r2SCAN+rVV10 predicts that the (20-21) face of alpha-Hf has a surface energy of 2.28 J/m2.
HSE06 hybrid DFT predicts that Ca5Sb2Te2 (space group Cmce) has a volume of 31.6 Å³/atom.
r2SCAN meta-GGA gives the (100) face of ScAgSn2 intermetallic (space group P4/mmm) a surface energy of 0.70 J/m2.
r2SCAN+rVV10 gives ordered ZnTe0.25Se0.75 (space group R3m) an energy of the cheapest swap of two unlike atoms of 4.47 eV.
r2SCAN+rVV10 gives the (151) surface of TiMoTc (space group Cmcm) a surface energy of 3.46 J/m2.
r2SCAN meta-GGA predicts that Cu10Sb3 (space group P63/m) has a shear modulus of 36 GPa and a Young's modulus of 98 GPa.
r2SCAN meta-GGA gives the (10-1) face of Ce3GeTe2 (space group C2/m) a surface energy of 0.56 J/m2.
r2SCAN+rVV10 predicts that Tb3GaTe2 (terbium gallium telluride) (space group Immm) (remark: 4f moments left out) has a net moment of 0.00 μB/atom.
r2SCAN meta-GGA gives Pt2Cu3 (space group R-3m) a shear modulus of 79 GPa and a Young's modulus of 210 GPa.
r2SCAN meta-GGA predicts that Zn3TeS2 (space group Cmc21) has a shear modulus of 31 GPa and a Young's modulus of 81 GPa.
r2SCAN meta-GGA gives K2N2O5 (space group P-1) a calculated band gap of 3.00 eV.
r2SCAN meta-GGA gives Rb4In2S5 (rubidium indium sulfide) (space group P-1) an energy of formation of -1.23 eV/atom.
r2SCAN meta-GGA gives Pd3In7 (space group Im-3m) a net moment of 0.00 μB/atom.
r2SCAN+U+rVV10 gives Cu3SiO4 (space group I-42m) a largest atomic moment of 0.55 μB, a magnetisation of 0.00 T and a lead of parallel spins over the best other order of -4 meV per magnetic atom.
r2SCAN meta-GGA gives Ag2MgSiS4 (space group Pc) a bulk modulus of 61 GPa.
r2SCAN meta-GGA predicts that Tc5Co intermetallic (space group Cmmm) has a bulk modulus of 292 GPa.
r2SCAN+rVV10 predicts that the (101) surface of BaLaCuTe3 (space group Pnma) has a surface energy of 0.53 J/m2.
r2SCAN meta-GGA gives the (101) surface of CaCu2Si (space group Pnma) (remark: on (101), O next to Ca, H to Ca and Si) a barrier to splitting adsorbed H2O in r2SCAN of 0.42 eV and a transition-state energy for splitting H2O in r2SCAN of -0.64 eV.
r2SCAN+rVV10 gives Y7CuI12 (space group R-3) a volume of 35.5 Å³/atom.
r2SCAN meta-GGA predicts that NaBeAs (sodium beryllium arsenide) (space group P4/nmm) has a density of 3.45 g/cm³, an energy above competing phases of 24 meV/atom and a cohesive energy of 3.10 eV/atom. In the lab, NaBeAs (Ni2In type, P63/mmc) shows a density of 3.16 g/cm³ (directly measured density).
HSE06 hybrid DFT predicts that ordered HgSe0.25S0.75 (space group Pmn21) has a calculated least direct gap of 0.27 eV.
derived from HSE06, and from the study of doping limits (r2SCAN, against HSE06's band edges) predicts that ordered Cd0.75Zn0.25O (space group Pmn21) has a span between the two doping limits of 3.24 eV.
r2SCAN meta-GGA predicts that Co3NiSb3S5 (space group R3) has an energy of formation of -0.32 eV/atom.
HSE06 hybrid DFT gives Cu2CdSiTeS3 (space group Cm) a net moment of 0.00 μB/atom.
r2SCAN+rVV10 predicts that BaCe2O4 (barium cerium oxide) (space group Pnma) (remark: the magnetic order is undecided) has a net moment of 0.29 μB/atom.
r2SCAN+U+rVV10 predicts that the (0001) face of alpha-FeBiO3 has a surface energy of 1.27 J/m2.
HSE06 hybrid DFT gives HfZr2N4 (hafnium zirconium nitride) (space group Cmcm) a highest vibration at Γ, without the longitudinal shift, in HSE06 of 720 cm⁻¹.
r2SCAN+U ΔSCF, scaled to measurement gives calcium ferrite-type CaAl2O4 (space group Pnma) an estimated energy of Ce³⁺'s lowest 4f-5d absorption of 2.65 eV.
TASK gives KTiTaO5 (potassium titanium tantalum oxide) (space group Pnma) a calculated excess of the least direct gap over the band gap in TASK of 0.07 eV.
r2SCAN meta-GGA predicts that Mn5Rh intermetallic (space group Cmmm) has a surface energy of the lowest termination of the easiest face of 1.85 J/m² and a work function of the lowest termination of the easiest face of 4.39 eV.
r2SCAN meta-GGA predicts that Fe2Zn (space group P-3m1) has an energy of formation of 0.03 eV/atom.
r2SCAN meta-GGA gives the (110) face of La4SiO2 (space group I4/mmm) a work function of 2.44 eV.